According to DFT (r2SCAN), hexagonal Hg$_{6}$La$_{2}$Sr (P6/mmm) has a rigidity modulus of 22 GPa and a modulus of elasticity in tension of 57 GPa.
At the hybrid DFT (HSE06) level, monoclinic La$_{2}$OSe$_{2}$ (P2$_{1}$/c) shows a formation energy of -2.8 eV atom⁻¹.
At the DFT (PBE) level, monoclinic ZrLa$_{2}$O$_{5}$ (C2/m) shows a V/N of 17 Å^3/atom.
According to r2SCAN+U, CoCrVO5 (C2/c) has a total magnetic moment per atom of 0.0 Bohr magnetons per atom.
At the DFT (r2SCAN) level, monoclinic KAg$_{3}$CdC$_{6}$N$_{6}$ (C2) shows a formation energy of 0.2 eV atom⁻¹.
According to hybrid DFT (HSE06), monoclinic MnCa$_{2}$TeO$_{6}$ (P2$_{1}$/c) has a total magnetic moment per atom of 0.0 Bohr magnetons per atom.
At the DFT (r2SCAN) level, cubic Gd$_{2}$CaSe$_{4}$ (Fd$\bar{3}$m) shows a largest atomic magnetic moment of 6.99 μB, a net magnetization of 0.00 T and a FM stabilisation energy against the most favourable competing order of -2 meV per magnetic atom.
According to DFT (r2SCAN), Pb6Cu2Sn2Se9 (R-3m) has a V/N of 27 Å^3/atom.
At the r2SCAN+U level, ScWO4 (P21) shows a formation energy of -2.9 eV atom⁻¹.
At the a fit to the RPA's screening (on r2SCAN's bands) level, orthorhombic Sr$_{2}$N$_{2}$H$_{4}$ (Imm2) shows a screening parameter μ of 1.22 Å⁻¹.
At the G0W0 from r2SCAN, before the exciton level, orthorhombic YH$_{2}$Cl (Cmcm) shows a one-shot GW bandgap before subtracting the exciton binding energy of 4.21 eV.
At the DFT (r2SCAN) level, KLa2NbO6 (P-31m) shows a V/N of 21 Å^3/atom.
According to r2SCAN+rVV10, CaMgP2Se6 (Pc) has a formation energy of -0.8 eV atom⁻¹.
According to r2SCAN+rVV10, TlYZr2S6 (P63/mcm) has a total magnetic moment per atom of 0.0 Bohr magnetons per atom.
At the DFT (PBE) level, delafossite AgFeO2 (R-3m) shows a largest atomic magnetic moment of 3.60 μB, a net magnetization of 0.00 T and a FM stabilisation energy against the most favourable competing order of -153 meV per magnetic atom.
At the DD-r2SCANH with spin-orbit coupling level, rhombohedral Ta$_{2}$PbCs$_{2}$O$_{7}$ (R$\bar{3}$m) shows a smallest vertical gap relative to the band gap E$_{g}$, both from DD-r2SCANH of 0.32 eV.